DFT results

formula; symmetry; method; result
CuAuAl₂Te₄; I4̄; r2SCAN; "powder d 52.1 pm/V; largest d with pump and harmonic polarised alike 71.1 pm/V; Miller ratio 0.089 pm/V"
Cs₃B₆H₁₂Se₄Br; P6₃mc; r2SCAN; "powder d 0.49 pm/V; largest d with pump and harmonic polarised alike 1.18 pm/V; Miller ratio 0.054 pm/V"
LaPtSbO₆; P312; r2SCAN; "powder d 2.79 pm/V; largest d with pump and harmonic polarised alike 4.04 pm/V; Miller ratio 0.064 pm/V"
BaZnGeSe₄; Ama2; r2SCAN; "powder d 22.8 pm/V; largest d with pump and harmonic polarised alike 31.9 pm/V; Miller ratio 0.226 pm/V"
In₅P₃S₃; Pmm2; r2SCAN; "powder d 30.7 pm/V; largest d with pump and harmonic polarised alike 47.0 pm/V; Miller ratio 0.128 pm/V"
CuAlSiSe4; I-4; r2SCAN; "powder d 20.6 pm/V; largest d with pump and harmonic polarised alike 28.2 pm/V; Miller ratio 0.118 pm/V"
HgZnS₂; Pna2₁; r2SCAN; "powder d 19.9 pm/V; largest d with pump and harmonic polarised alike 37.8 pm/V; Miller ratio 0.101 pm/V"
CaScAlSiO₆; C2; r2SCAN; "powder d 0.34 pm/V; largest d with pump and harmonic polarised alike 0.60 pm/V; Miller ratio 0.033 pm/V"
Ca₃MoN₄; Pmn2₁; r2SCAN; "powder d 2.84 pm/V; largest d with pump and harmonic polarised alike 4.62 pm/V; Miller ratio 0.046 pm/V"
Cu₃NbTe₃Se; R3m; r2SCAN; "powder d 27.6 pm/V; largest d with pump and harmonic polarised alike 40.4 pm/V; Miller ratio 0.057 pm/V"
cinnabar (HgS); P3221; r2SCAN; "powder d 15.1 pm/V; largest d with pump and harmonic polarised alike 21.8 pm/V; Miller ratio 0.051 pm/V"
Ag₃VS₄; P4̄3m; r2SCAN; "powder d 1.91 pm/V; largest d with pump and harmonic polarised alike 2.61 pm/V; refractive index 2.34; Miller ratio 0.021 pm/V"
ZnMoTeO₆; P2₁2₁2; r2SCAN; "powder d 5.37 pm/V; largest d with pump and harmonic polarised alike 7.34 pm/V; Miller ratio 0.114 pm/V"
Ga7AlAs8; F-43m; r2SCAN; "powder d 80.0 pm/V; largest d with pump and harmonic polarised alike 109 pm/V; refractive index 3.335; Miller ratio 0.077 pm/V"
Zn3GaRhO6; R3m; r2SCAN; "powder d 2.63 pm/V; largest d with pump and harmonic polarised alike 3.40 pm/V; Miller ratio 0.040 pm/V"
BaTiO₃; C222₁; r2SCAN; "powder d 1.01 pm/V; largest d with pump and harmonic polarised alike 1.39 pm/V; Miller ratio 0.014 pm/V"
CuInSiTe₄; I4̄; r2SCAN; "powder d 93.9 pm/V; largest d with pump and harmonic polarised alike 128 pm/V; Miller ratio 0.139 pm/V"
AlSbO₄; I4₁md; r2SCAN; "powder d 0.32 pm/V; largest d with pump and harmonic polarised alike 0.76 pm/V; Miller ratio 0.017 pm/V"
Na₅Tb₄Si₄O₁₆F; I4̄; r2SCAN; "powder d 0.12 pm/V; largest d with pump and harmonic polarised alike 0.16 pm/V; Miller ratio 0.015 pm/V"
BaGa₂O₄; P6₃22; r2SCAN; "powder d 0.00 pm/V; largest d with pump and harmonic polarised alike 0.00 pm/V"
CaAu2GeS4; I222; r2SCAN; "powder d 7.39 pm/V; largest d with pump and harmonic polarised alike 10.1 pm/V; Miller ratio 0.051 pm/V"
Y₂MgSnO₆; R3; r2SCAN; "powder d 1.12 pm/V; largest d with pump and harmonic polarised alike 1.66 pm/V; Miller ratio 0.051 pm/V"
SrB₄S₇; Pmn2₁; r2SCAN; "powder d 7.86 pm/V; largest d with pump and harmonic polarised alike 17.1 pm/V; Miller ratio 0.066 pm/V"
Be₂SnSiP₄; I4̄; r2SCAN; "powder d 23.6 pm/V; largest d with pump and harmonic polarised alike 32.3 pm/V; Miller ratio 0.041 pm/V"